Compound, Space group, System, Method, Remark, Result, measured
PdAuGe2, Pmn2_1, -, PBEsol, -, calculated band gap Eg 0.0 eV, -
ordered Cd0.5Zn0.5Te, P3m1, "(0001) biaxial strain, ε = +1%", PBE, -, cell length a 4.541 Å; c lattice constant 7.391 Å; theoretical density 5.448 g cm⁻³; average nearest-neighbor distance 2.731 Å; distance from cadmium to the closest atom in its first coordination shell 2.826 Å; longest Cd bond length in the first coordination shell 2.850 Å, -
VNbO4, Cmmm, "(001) biaxial strain, ε = -0.8%", PBEsol, -, cell length a 6.516 Å; cell parameter along the b axis 6.607 Å; c lattice constant 2.976 Å; theoretical density 5.387 g cm⁻³; average nearest-neighbor distance 1.965 Å; distance from niobium to the closest atom in its first coordination shell 1.981 Å, -
ordered Ge2.5Si0.5N4, F-43m, uniaxial strain ∥ [111]: +3%, PBEsol, -, cell volume per atom 10 Å3/atom, -
ordered Si0.125Ge0.875, P-43m, "(110) biaxial strain, ε = +1%", Tersoff (force field), -, lowest optical-branch frequency at the BZ center (negative for an imaginary mode) 155.5 1/cm, -
LuNi2Si2, I4/mmm, -, PBEsol, -, product of resistivity and electron mean free path along the c direction 7.072 10⁻¹⁶ Ω m², -
MgGeO3, C2/m, -, PBE, -, formation energy from the elements -2.1 eV atom⁻¹, MgGeO3 (phase not stated): formation enthalpy = -1208.3 kJ/mol (298 K)
21R-SiC, -, -, PBEsol, -, directionally averaged hole effective mass (harmonic mean) 0.621 m_e, "SiC (α, hexagonal, P63mc): hole mass = 1 m_e"
Y3ScO6, R3, +1% biaxial strain in the (10-10) plane, PET-OMAD-S (machine-learned potential), -, cell volume per atom 14 Å3/atom, -
CdZn3Te4, Amm2, -, r2SCAN, -, average electron effective mass 0.10 m_e, -
RbSn2AsBr2, P-6m2, +2.25% shear deformation between [1-100] and [11-20], LAK, doubtful: the cell may not be fully relaxed, energy difference ΔE with respect to the unstrained lattice 0.574 meV/atom; shear stress τ 0.238 GPa, -
Na3BN2, P2_1/c, "(100) in-plane biaxial strain of +1.6%, no out-of-plane cell relaxation", PBEsol, -, calculated band gap Eg 1.6 eV, -